Relaxed structures from a DFT study of interstitial H near the interface of orthorhombic HfO2(100) on amorphous SiO2

They can include metastable forms and reference structures, such as a clean host or a free molecule. Learned potentials proposed many of the starting structures, and made any amorphous part.

A periodic cell (HHf50O174Si37, net moment 1 μB), relaxed in r2SCAN:
262
Lattice="11.2608 0 0 0.0512 11.2991 0 0 0 25.829" pbc="T T T"
O 9.641 7.978 0.004
O 11.162 10.227 0.025
O 6.706 1.077 0.132
O 2.866 6.014 0.166
O 4.925 7.643 0.214
O 9.27 1.905 0.296
O 0.335 6.762 0.325
O 7.23 8.839 0.267
O 4.849 4.136 0.424
O 2.449 10.919 0.381
Hf 2.408 1.841 0.937
Hf 9.074 4.114 0.95
Hf 1.084 4.954 0.951
Hf 3.543 9.295 1.089
Hf 11.255 8.579 1.179
Hf 6.808 10.69 1.247
Hf 4.616 5.874 1.282
Hf 10.428 0.612 1.43
Hf 5.878 2.787 1.353
Hf 8.197 7.379 1.403
O 8.759 10.696 1.741
O 4.228 1.582 1.774
O 10.868 3.678 1.835
O 6.554 6.178 1.87
O 1.853 8.413 1.891
O 0.957 1.085 2.444
O 7.678 3.312 2.415
O 2.024 3.39 2.426
O 5.328 10.042 2.395
O 9.901 7.896 2.549
O 8.864 5.583 2.568
O 4.156 7.874 2.645
O 6.47 1.008 2.715
O 3.23 5.56 2.666
O 11.003 10.187 2.666
O 0.73 6.094 2.945
O 5.3 3.971 3.039
O 7.489 8.612 3.001
O 3.026 10.658 3.014
O 9.773 1.608 3.114
Hf 4.603 0.502 3.596
Hf 0.273 2.832 3.604
Hf 7.039 5.088 3.638
Hf 2.423 7.288 3.611
Hf 9.248 9.652 3.706
Hf 7.925 1.801 4.01
Hf 3.427 4.048 4.013
Hf 10.274 6.273 4.009
Hf 5.64 8.547 3.959
Hf 1.269 10.828 3.971
O 3.484 1.947 4.45
O 10.3 4.208 4.505
O 5.804 6.482 4.481
O 1.249 8.736 4.496
O 8.065 11.041 4.519
O 0.514 1.276 5.012
O 7.274 3.549 5.048
O 9.534 8.069 5.045
O 5.048 10.307 5.014
O 2.741 5.796 5.117
O 1.674 3.527 5.205
O 8.434 5.8 5.192
O 3.929 8.04 5.242
O 10.678 10.329 5.242
O 6.152 1.286 5.297
O 4.653 4.233 5.724
O 0.171 6.494 5.727
O 6.916 8.776 5.688
O 2.46 11.027 5.714
O 9.125 2.005 5.752
Hf 2.299 1.784 6.262
Hf 9.08 4.062 6.268
Hf 4.559 6.313 6.269
Hf 0.081 8.589 6.253
Hf 6.828 10.845 6.266
Hf 10.326 0.616 6.595
Hf 5.839 2.857 6.649
Hf 8.089 7.39 6.583
Hf 3.642 9.627 6.604
Hf 1.365 5.1 6.651
O 10.906 3.927 7.146
O 6.4 6.187 7.121
O 1.923 8.497 7.123
O 4.117 1.711 7.172
O 8.642 10.766 7.152
O 0.84 1.111 7.577
O 9.869 7.915 7.625
O 5.402 10.188 7.649
O 7.621 3.409 7.695
O 3.158 5.621 7.689
O 8.768 5.643 7.797
O 4.286 7.913 7.845
O 11.001 10.155 7.794
O 6.506 1.137 7.935
O 1.995 3.357 7.904
O 0.779 6.209 8.344
O 7.5 8.505 8.334
O 9.746 1.71 8.412
O 5.248 3.921 8.423
O 3.073 10.752 8.364
Hf 4.727 0.631 8.934
Hf 0.193 2.857 8.921
Hf 6.961 5.164 8.88
Hf 2.508 7.386 8.869
Hf 9.194 9.681 8.859
Hf 1.222 10.769 9.127
Hf 10.179 6.392 9.165
Hf 7.91 1.893 9.319
Hf 3.419 4.019 9.335
Hf 5.678 8.677 9.286
O 1.199 8.709 9.633
O 5.722 6.553 9.723
O 10.282 4.305 9.795
O 8.217 11.186 9.928
O 3.507 1.931 9.955
O 0.621 1.205 10.089
O 9.556 8.124 10.218
O 2.729 5.809 10.257
O 8.413 5.929 10.338
O 10.664 10.327 10.33
O 5.109 10.424 10.253
O 7.28 3.673 10.368
O 3.87 8.146 10.484
O 6.15 1.437 10.58
O 1.595 3.519 10.594
O 4.594 4.252 11.05
O 11.267 6.522 11.001
O 6.95 8.91 10.954
O 9.115 2.175 11.126
O 2.245 10.801 11.081
Hf 0.124 8.617 11.416
Hf 2.169 1.537 11.48
Hf 9.016 4.241 11.453
Hf 4.453 6.377 11.47
Hf 6.716 10.923 11.639
Hf 9.966 0.394 11.655
Hf 1.243 5.244 11.83
Hf 8.163 7.513 11.834
O 6.442 6.143 11.881
Hf 5.884 3.032 12.067
Hf 3.362 9.47 12.248
O 1.834 8.201 12.258
O 10.819 3.966 12.479
O 0.292 1.458 12.596
O 8.448 11.023 12.558
O 3.02 5.779 12.837
O 3.475 0.96 12.912
O 8.764 5.771 12.93
O 9.861 8.142 12.861
O 10.98 10.269 12.905
O 4.672 7.747 13.019
O 6.088 1.249 13.085
O 5.198 10.329 13.074
O 1.899 3.257 13.232
O 7.464 3.755 13.169
Si 0.283 2.855 13.386
O 7.274 8.196 13.51
O 4.537 3.373 13.573
Si 4.795 0.494 13.747
O 0.795 5.823 13.757
Si 7.721 5.156 14.027
Si 10.321 9.239 13.989
Si 5.921 7.58 14.092
O 2.745 9.823 14.133
O 6.306 5.945 14.278
Si 2.272 6.082 14.313
Si 3.158 3.474 14.363
O 10.987 2.676 14.844
O 0.334 8.682 14.802
Si 1.91 8.894 15.137
O 9.197 9.603 15.099
O 2.87 4.841 15.17
O 2.571 7.406 15.16
O 4.766 0.664 15.374
O 2.831 2.301 15.441
O 8.498 5.077 15.441
H 5.519 8.093 15.404
O 0.397 0.291 15.95
Si 11.024 1.753 16.17
Si 4.084 1.807 16.334
O 9.482 7.358 16.411
O 5.006 3.155 16.491
O 9.472 1.538 16.576
Si 9.204 8.95 16.599
Si 9.323 5.773 16.66
O 1.841 9.507 16.657
O 10.701 4.96 16.928
Si 0.61 10.45 17.117
O 7.457 3.088 17.23
O 0.538 2.624 17.292
O 7.781 9.167 17.4
O 10.457 9.657 17.37
Si 6.002 3.597 17.686
O 3.678 1.373 17.848
Si 8.633 2.166 17.803
Si 11.003 3.814 18.054
O 6.064 5.174 18.084
O 8.603 5.579 18.081
O 0.959 11.263 18.477
O 7.959 0.969 18.642
O 9.664 3.093 18.655
Si 7.058 8.923 18.863
O 5.542 2.777 18.999
Si 7.297 5.815 18.963
O 5.444 9.08 19.153
Si 4.252 1.855 19.307
O 0.616 4.382 19.259
O 7.271 7.385 19.257
O 1.261 6.925 19.662
O 9.991 0.016 19.944
Si 8.406 0.106 19.928
O 7.789 9.939 19.888
Si 0.326 10.95 19.931
O 4.744 0.565 20.12
O 0.495 9.371 20.112
O 3.276 2.659 20.344
Si 1.133 5.45 20.322
O 7.433 5.065 20.379
O 3.058 8.762 20.381
Si 1.53 8.246 20.565
Si 4.668 8.802 20.575
O 2.599 5.09 20.866
O 0.967 0.487 21.11
O 7.977 0.904 21.241
O 5.053 4.37 21.162
O 5.159 7.441 21.311
Si 3.543 3.908 21.383
O 0.165 5.522 21.624
Si 4.689 0.195 21.7
Si 6.553 4.626 21.658
O 5.058 9.922 21.685
O 1.092 7.921 22.095
O 7.201 3.275 22.235
O 3.253 0.462 22.325
Si 7.233 1.681 22.408
Si 1.682 0.683 22.529
O 5.745 1.073 22.55
O 6.471 5.776 22.799
Si 0.448 6.602 22.808
Si 5.437 7.027 22.858
O 3.363 3.682 22.985
O 1.382 2.155 23.134
O 4.06 6.692 23.62
O 1.239 10.894 23.637
O 10.348 6.756 23.658
O 6.154 8.22 23.717
O 8.1 1.425 23.756
O 1.599 6.177 23.847
Si 2.514 2.86 24.102
Si 2.801 6.947 24.641
O 3.318 1.744 24.931
O 2.625 8.475 25.143
Si 10.139 6.429 25.247
Si 5.858 8.677 25.221
Si 1.148 11.068 25.225
Si 7.904 1.926 25.252
O 1.878 3.581 25.47
O 10.633 4.778 25.5
O 7.409 3.424 25.613
O 5.188 10.102 25.608
O 0.589 1.237 25.749
O 8.593 5.885 25.796

A periodic cell (HHf50O174Si37, net moment 1 μB), relaxed in r2SCAN:
262
Lattice="11.2608 0 0 0.0512 11.2991 0 0 0 25.829" pbc="T T T"
O 9.642 7.994 0
O 11.166 10.239 0.018
O 6.715 1.09 0.119
O 2.863 6.033 0.155
O 4.922 7.663 0.205
O 9.279 1.923 0.3
O 0.335 6.776 0.318
O 7.231 8.854 0.26
O 4.854 4.152 0.409
O 2.451 10.936 0.383
Hf 2.41 1.853 0.937
Hf 9.079 4.128 0.943
Hf 1.086 4.971 0.95
Hf 3.547 9.315 1.091
Hf 11.259 8.592 1.172
Hf 6.814 10.705 1.238
Hf 5.882 2.803 1.337
Hf 4.617 5.89 1.268
Hf 10.435 0.622 1.423
Hf 8.2 7.393 1.395
O 8.765 10.708 1.732
O 4.234 1.596 1.765
O 10.874 3.693 1.83
O 6.556 6.19 1.853
O 1.856 8.428 1.889
O 0.963 1.095 2.437
O 7.681 3.325 2.399
O 2.027 3.401 2.426
O 5.335 10.055 2.386
O 9.906 7.907 2.542
O 8.866 5.597 2.56
O 4.16 7.886 2.634
O 6.478 1.02 2.7
O 3.232 5.572 2.652
O 11.008 10.198 2.659
O 0.735 6.106 2.935
O 5.302 3.984 3.024
O 7.495 8.624 2.991
O 3.034 10.669 3.006
O 9.781 1.622 3.103
Hf 4.614 0.516 3.587
Hf 0.279 2.843 3.599
Hf 7.039 5.101 3.624
Hf 2.429 7.3 3.602
Hf 9.254 9.662 3.697
Hf 5.645 8.559 3.948
Hf 7.933 1.814 3.993
Hf 3.431 4.06 4.001
Hf 10.279 6.282 4
Hf 1.277 10.837 3.963
O 3.492 1.958 4.44
O 10.309 4.22 4.492
O 5.803 6.496 4.459
O 1.258 8.747 4.492
O 8.074 11.054 4.506
O 0.522 1.285 5.001
O 7.281 3.557 5.02
O 9.541 8.077 5.036
O 5.055 10.318 5.003
O 2.744 5.806 5.104
O 1.684 3.535 5.208
O 8.442 5.807 5.182
O 3.929 8.054 5.229
O 10.685 10.336 5.233
O 6.156 1.296 5.277
O 9.137 2.013 5.733
O 4.659 4.248 5.709
O 0.179 6.504 5.719
O 6.927 8.789 5.671
O 2.466 11.039 5.706
Hf 0.088 8.598 6.246
Hf 2.312 1.792 6.256
Hf 9.083 4.069 6.256
Hf 4.554 6.328 6.255
Hf 6.838 10.855 6.25
Hf 10.341 0.627 6.579
Hf 5.841 2.866 6.623
Hf 1.372 5.112 6.646
Hf 8.099 7.4 6.564
Hf 3.651 9.64 6.595
O 10.917 3.94 7.129
O 6.401 6.205 7.078
O 1.924 8.514 7.126
O 8.653 10.774 7.145
O 4.127 1.715 7.162
O 0.855 1.124 7.565
O 7.615 3.418 7.642
O 9.881 7.92 7.618
O 5.412 10.194 7.627
O 3.158 5.641 7.681
O 8.757 5.658 7.795
O 4.28 7.935 7.827
O 11.015 10.167 7.788
O 6.519 1.138 7.909
O 2.009 3.379 7.925
O 0.775 6.228 8.342
O 7.512 8.505 8.312
O 9.767 1.726 8.377
O 5.237 3.932 8.403
O 3.086 10.764 8.363
Hf 9.207 9.684 8.846
Hf 4.749 0.632 8.925
Hf 0.197 2.868 8.91
Hf 6.927 5.202 8.851
Hf 2.515 7.396 8.858
Hf 1.234 10.776 9.124
Hf 10.175 6.38 9.152
Hf 7.93 1.895 9.27
Hf 5.694 8.659 9.265
Hf 3.443 4.015 9.352
O 10.271 4.313 9.748
O 5.679 6.557 9.687
O 1.219 8.718 9.65
O 8.279 11.194 9.928
O 3.537 1.949 9.952
O 0.632 1.215 10.074
O 7.285 3.673 10.24
O 9.556 8.12 10.219
O 5.15 10.419 10.219
O 2.728 5.804 10.26
O 10.688 10.32 10.322
O 8.361 5.942 10.372
O 3.866 8.162 10.495
O 6.217 1.417 10.553
O 1.614 3.524 10.634
O 6.997 8.91 10.914
O 11.252 6.514 10.996
O 9.133 2.188 11.092
O 4.678 4.296 11.098
O 2.288 10.834 11.096
Hf 9.003 4.244 11.443
Hf 4.437 6.391 11.44
Hf 0.11 8.611 11.411
Hf 2.182 1.559 11.473
Hf 9.95 0.398 11.624
Hf 6.713 10.921 11.634
Hf 1.241 5.265 11.843
Hf 8.19 7.506 11.821
Hf 6.105 3.094 11.993
O 6.319 6.408 12.202
O 1.81 8.196 12.271
Hf 3.333 9.47 12.284
O 10.809 3.99 12.468
O 0.285 1.466 12.585
O 8.434 11.084 12.561
O 3.027 5.792 12.875
O 9.859 8.075 12.89
O 10.925 10.237 12.884
O 3.45 1.135 12.966
O 8.571 5.633 12.995
O 5.13 10.439 13.031
O 6.092 1.331 13.062
O 4.566 7.831 13.123
O 1.85 3.3 13.305
Si 0.237 2.86 13.374
O 7.261 8.387 13.453
Si 6.056 7.366 13.567
Si 4.786 0.609 13.72
O 0.767 5.899 13.734
O 4.444 3.474 13.794
O 6.883 3.858 13.811
Si 10.288 9.218 13.994
O 2.676 9.895 14.133
H 5.23 3.769 14.319
Si 7.615 5.207 14.283
Si 2.232 6.155 14.319
Si 2.976 3.518 14.519
O 6.409 6.278 14.729
O 10.929 2.698 14.829
O 0.306 8.706 14.823
O 9.166 9.59 15.103
O 2.554 7.471 15.168
Si 1.876 8.95 15.152
O 2.716 4.911 15.262
O 4.758 0.76 15.357
O 2.753 2.329 15.579
O 8.594 5.114 15.563
O 0.376 0.33 15.933
Si 10.985 1.781 16.159
Si 4.074 1.836 16.383
O 4.968 3.214 16.542
O 9.522 7.413 16.52
O 9.44 1.554 16.57
Si 9.184 8.994 16.626
O 1.809 9.558 16.672
Si 9.38 5.831 16.774
O 10.77 5.036 17.035
Si 0.582 10.511 17.12
O 7.437 3.106 17.241
O 0.511 2.646 17.274
O 7.753 9.2 17.418
O 10.416 9.75 17.38
Si 6.003 3.635 17.725
Si 8.618 2.184 17.805
O 3.72 1.362 17.893
Si 11.013 3.82 18.092
O 6.094 5.206 18.129
O 8.653 5.608 18.187
O 0.878 0.032 18.476
O 7.96 0.979 18.642
O 9.655 3.102 18.657
Si 7.043 8.947 18.884
O 5.555 2.807 19.034
Si 7.319 5.844 19.024
O 5.427 9.091 19.163
O 0.638 4.309 19.325
O 7.276 7.417 19.295
Si 4.281 1.869 19.35
O 1.225 6.899 19.654
Si 8.399 0.127 19.94
O 7.765 9.969 19.911
Si 0.32 10.963 19.929
O 9.982 0.015 19.985
O 0.508 9.379 20.045
O 4.797 0.592 20.165
Si 1.126 5.434 20.343
O 3.286 2.673 20.366
O 7.439 5.09 20.44
O 3.044 8.723 20.367
Si 1.505 8.235 20.534
Si 4.649 8.791 20.578
O 2.6 5.111 20.889
O 0.98 0.476 21.112
O 7.966 0.952 21.233
O 5.05 4.4 21.175
O 5.165 7.437 21.311
Si 3.544 3.928 21.4
O 0.155 5.517 21.641
Si 4.7 0.19 21.735
Si 6.542 4.64 21.7
O 5.011 9.909 21.699
O 1.043 7.941 22.064
O 3.262 0.496 22.334
O 7.158 3.277 22.281
Si 7.233 1.683 22.432
Si 1.687 0.696 22.531
O 5.77 1.024 22.611
O 6.456 5.787 22.842
Si 0.429 6.622 22.801
Si 5.431 7.045 22.865
O 3.365 3.7 23.001
O 1.381 2.169 23.13
O 4.047 6.726 23.617
O 1.25 10.903 23.636
O 10.332 6.773 23.654
O 6.151 8.244 23.711
O 8.135 1.432 23.758
O 1.589 6.218 23.836
Si 2.51 2.871 24.106
Si 2.79 6.976 24.639
O 3.315 1.753 24.929
O 2.615 8.501 25.147
Si 7.919 1.939 25.25
Si 10.138 6.443 25.243
Si 5.857 8.697 25.216
Si 1.154 11.08 25.223
O 1.878 3.593 25.472
O 10.637 4.793 25.492
O 7.418 3.436 25.6
O 5.189 10.122 25.603
O 0.592 1.249 25.743
O 8.595 5.898 25.79

A periodic cell (HHf50O174Si37, charge +1), relaxed in HSE06:
262
Lattice="11.2608 0 0 0.0512 11.2991 0 0 0 25.829" pbc="T T T"
O 9.641 7.973 0.009
O 11.162 10.227 0.039
O 6.714 1.082 0.147
O 2.864 6.015 0.157
O 4.931 7.653 0.214
O 9.272 1.913 0.301
O 0.333 6.762 0.323
O 7.234 8.844 0.267
O 4.863 4.147 0.437
O 2.445 10.922 0.382
Hf 2.403 1.836 0.937
Hf 9.076 4.115 0.949
Hf 1.084 4.956 0.942
Hf 3.544 9.295 1.075
Hf 11.252 8.573 1.18
Hf 6.807 10.687 1.248
Hf 4.614 5.885 1.274
Hf 10.424 0.608 1.427
Hf 5.882 2.791 1.355
Hf 8.194 7.378 1.398
O 4.225 1.599 1.783
O 10.866 3.704 1.849
O 8.757 10.704 1.753
O 6.547 6.188 1.883
O 1.852 8.429 1.898
O 0.944 1.092 2.447
O 7.674 3.323 2.424
O 2.018 3.393 2.435
O 5.321 10.054 2.396
O 9.891 7.902 2.55
O 8.854 5.591 2.576
O 4.154 7.881 2.639
O 6.469 1.014 2.72
O 3.23 5.566 2.662
O 10.998 10.188 2.669
O 0.728 6.117 2.947
O 7.485 8.631 2.993
O 3.022 10.679 3.017
O 9.773 1.621 3.113
O 5.301 3.975 3.051
Hf 4.596 0.507 3.585
Hf 0.266 2.835 3.599
Hf 7.03 5.091 3.635
Hf 2.418 7.291 3.597
Hf 9.241 9.656 3.696
Hf 5.637 8.552 3.948
Hf 7.925 1.807 4.008
Hf 3.426 4.05 4.003
Hf 10.269 6.275 4.002
Hf 1.265 10.831 3.963
O 3.489 1.957 4.459
O 10.309 4.221 4.522
O 5.806 6.495 4.488
O 1.261 8.747 4.507
O 8.078 11.056 4.528
O 0.519 1.279 5.013
O 9.54 8.072 5.044
O 5.055 10.313 5.005
O 7.283 3.555 5.058
O 2.745 5.8 5.113
O 1.677 3.532 5.216
O 8.438 5.806 5.198
O 3.933 8.046 5.239
O 10.68 10.333 5.243
O 6.165 1.295 5.307
O 4.657 4.245 5.73
O 0.173 6.507 5.726
O 6.929 8.789 5.68
O 2.46 11.04 5.713
O 9.135 2.02 5.757
Hf 2.301 1.784 6.247
Hf 0.081 8.592 6.241
Hf 9.078 4.068 6.266
Hf 4.555 6.315 6.253
Hf 6.832 10.844 6.251
Hf 10.333 0.62 6.579
Hf 5.841 2.862 6.642
Hf 1.36 5.111 6.638
Hf 8.094 7.396 6.568
Hf 3.639 9.63 6.583
O 6.399 6.208 7.114
O 1.915 8.512 7.135
O 4.118 1.734 7.17
O 10.903 3.954 7.167
O 8.646 10.785 7.164
O 0.833 1.136 7.578
O 9.866 7.933 7.628
O 5.392 10.195 7.618
O 7.614 3.423 7.71
O 3.145 5.636 7.686
O 8.753 5.663 7.808
O 4.265 7.939 7.843
O 11.013 10.172 7.797
O 6.502 1.147 7.942
O 1.989 3.379 7.92
O 0.771 6.24 8.345
O 7.507 8.52 8.338
O 9.752 1.726 8.418
O 5.246 3.935 8.441
O 3.07 10.769 8.36
Hf 9.205 9.694 8.845
Hf 4.715 0.62 8.902
Hf 0.189 2.864 8.915
Hf 6.926 5.199 8.865
Hf 2.496 7.401 8.851
Hf 1.224 10.786 9.127
Hf 10.171 6.392 9.153
Hf 7.923 1.894 9.296
Hf 3.41 4.022 9.311
Hf 5.685 8.656 9.258
O 5.66 6.544 9.683
O 1.234 8.748 9.667
O 10.273 4.319 9.806
O 3.527 1.955 9.934
O 8.245 11.204 9.939
O 0.648 1.217 10.088
O 9.561 8.133 10.218
O 5.182 10.423 10.195
O 2.732 5.81 10.252
O 10.679 10.341 10.333
O 7.262 3.685 10.394
O 8.376 5.94 10.369
O 3.877 8.161 10.515
O 6.17 1.433 10.582
O 1.609 3.534 10.616
O 11.256 6.535 10.993
O 6.96 8.905 10.979
O 9.103 2.196 11.134
O 4.59 4.238 11.122
O 2.343 10.862 11.145
Hf 4.438 6.38 11.417
Hf 0.11 8.627 11.417
Hf 2.196 1.585 11.469
Hf 9.026 4.255 11.458
Hf 6.722 10.907 11.626
Hf 9.959 0.407 11.652
Hf 1.24 5.275 11.836
Hf 8.206 7.523 11.821
Hf 5.949 3.002 11.942
O 6.354 6.337 12.131
O 1.805 8.193 12.276
Hf 3.34 9.434 12.277
O 10.822 3.99 12.485
O 0.316 1.488 12.584
O 8.444 11.03 12.551
O 3.598 1.347 12.925
O 3.018 5.795 12.856
O 9.857 8.164 12.866
O 10.959 10.288 12.899
O 8.757 5.774 12.953
O 5.101 10.468 13.003
O 6.153 1.329 13.119
O 4.613 7.74 13.133
O 7.423 3.787 13.174
O 1.879 3.326 13.289
Si 0.267 2.869 13.389
Si 6.075 7.185 13.546
O 7.285 8.19 13.572
Si 4.818 0.623 13.731
O 0.775 5.892 13.732
O 4.568 3.626 13.836
Si 10.303 9.268 13.996
Si 7.792 5.119 14.097
O 2.7 9.9 14.122
Si 2.236 6.167 14.305
H 5.072 4.28 14.354
Si 3.024 3.543 14.483
O 6.383 5.896 14.553
O 10.959 2.679 14.834
O 0.319 8.725 14.804
O 2.557 7.483 15.148
Si 1.887 8.965 15.142
O 9.177 9.608 15.103
O 2.765 4.93 15.234
O 4.754 0.744 15.36
O 2.797 2.342 15.515
O 8.643 4.994 15.452
O 0.337 0.307 15.952
Si 10.977 1.77 16.173
Si 4.076 1.836 16.376
O 9.466 7.356 16.405
O 4.974 3.2 16.538
O 9.425 1.581 16.563
Si 9.18 8.945 16.6
Si 9.357 5.777 16.695
O 1.818 9.565 16.659
O 10.749 5.019 17.018
Si 0.565 10.475 17.125
O 0.507 2.638 17.278
O 7.42 3.089 17.263
O 7.761 9.151 17.403
O 10.43 9.656 17.366
Si 5.984 3.612 17.744
Si 8.616 2.183 17.82
O 3.679 1.372 17.871
Si 11.009 3.817 18.09
O 6.044 5.183 18.138
O 8.573 5.576 18.072
O 0.844 0.005 18.475
O 7.989 0.969 18.659
O 9.652 3.11 18.657
Si 7.05 8.916 18.873
O 5.527 2.767 19.032
Si 7.297 5.821 18.994
O 5.437 9.052 19.156
Si 4.239 1.848 19.341
O 0.633 4.317 19.312
O 7.292 7.388 19.283
O 1.241 6.884 19.657
O 7.765 9.948 19.887
Si 0.32 10.933 19.94
Si 8.406 0.099 19.95
O 0.529 9.355 20.042
O 10.034 11.265 20.01
O 4.721 0.552 20.138
Si 1.134 5.423 20.344
O 3.269 2.659 20.367
O 7.435 5.062 20.403
O 3.058 8.698 20.374
Si 1.521 8.215 20.538
Si 4.66 8.772 20.576
O 2.607 5.09 20.881
O 0.982 0.449 21.116
O 5.054 4.36 21.191
O 7.973 0.908 21.25
O 5.173 7.426 21.32
Si 3.542 3.907 21.402
O 0.168 5.505 21.644
Si 4.68 0.173 21.715
Si 6.554 4.62 21.68
O 5.027 9.9 21.683
O 1.044 7.926 22.063
O 7.19 3.263 22.253
O 3.253 0.453 22.352
Si 7.227 1.67 22.419
Si 1.68 0.664 22.538
O 5.748 1.041 22.555
O 6.474 5.771 22.818
Si 0.435 6.611 22.802
Si 5.447 7.024 22.866
O 3.342 3.678 22.998
O 1.373 2.134 23.14
O 4.07 6.703 23.632
O 1.232 10.881 23.647
O 10.341 6.752 23.662
O 6.163 8.22 23.72
O 8.093 1.418 23.767
O 1.599 6.219 23.837
Si 2.497 2.848 24.105
Si 2.806 6.957 24.639
O 3.307 1.746 24.94
Si 10.139 6.428 25.248
O 2.636 8.479 25.154
Si 5.866 8.681 25.218
Si 1.144 11.067 25.229
Si 7.907 1.927 25.258
O 1.866 3.572 25.474
O 10.63 4.782 25.506
O 7.412 3.421 25.623
O 5.198 10.104 25.613
O 0.584 1.231 25.756
O 8.597 5.885 25.807
